GGA-PBE run on Ge5As2S5 (P3m1) finished: density ρ = 4.29 g cm⁻³, energy relative to competing phases = 60 meV per atom, cohesive energy = 3.51 eV atom⁻¹
r²SCAN run on KCu3S3 (P-6m2) finished: density ρ = 4.07 g cm⁻³, energy relative to competing phases = 81 meV per atom, cohesive energy = 3.56 eV atom⁻¹, DOS at the Fermi level = 0.78 per eV per atom
r²SCAN+rVV10 run on cubic antifluorite K2IrCl6 finished: density ρ = 3.62 g cm⁻³, energy relative to competing phases = -66 meV per atom, cohesive energy = 3.41 eV atom⁻¹, DOS at the Fermi level = 0.56 per eV per atom
r²SCAN+U run on LiFe2F6 (P3) finished: density ρ = 3.77 g cm⁻³, energy relative to competing phases = 27 meV per atom
r²SCAN run on Sr(ClO4)2 (Fddd) finished: density ρ = 3.41 g cm⁻³, energy relative to competing phases = 97 meV per atom, cohesive energy = 3.17 eV atom⁻¹ [measured: Sr(ClO4)2 (phase not stated): density 3 g/cm³ (298 K)]
GGA-PBE run on Ni3GeTe2 (P63/mmc) finished: density ρ = 7.26 g cm⁻³, energy relative to competing phases = -2 meV per atom, cohesive energy = 4.07 eV atom⁻¹, DOS at the Fermi level = 0.61 per eV per atom [measured: density 7.89 g/cm³ (hexagonal, X-ray density)]
rev-vdW-DF2 run on NbI2Cl2 (Immm) finished: density ρ = 4.64 g cm⁻³, energy relative to competing phases = -19 meV per atom
GGA-PBE run on Li3(BH4)I2 (Cmc21) finished: density ρ = 2.62 g cm⁻³, energy relative to competing phases = 9 meV per atom, cohesive energy = 2.97 eV atom⁻¹
r²SCAN+rVV10 run on Cs2PdBr4F2 (I4/mmm) finished: density ρ = 4.49 g cm⁻³, energy relative to competing phases = 66 meV per atom, cohesive energy = 3.05 eV atom⁻¹
r²SCAN+U run on Na2Ni3O6 (C2/m) finished: density ρ = 4.63 g cm⁻³
GGA-PBE run on Lu2W3O12 (R32) finished: density ρ = 4.96 g cm⁻³, energy relative to competing phases = 24 meV per atom, cohesive energy = 6.84 eV atom⁻¹
GGA-PBE run on Cs2LiVS4 (Fddd) finished: density ρ = 2.94 g cm⁻³, energy relative to competing phases = 21 meV per atom, cohesive energy = 3.80 eV atom⁻¹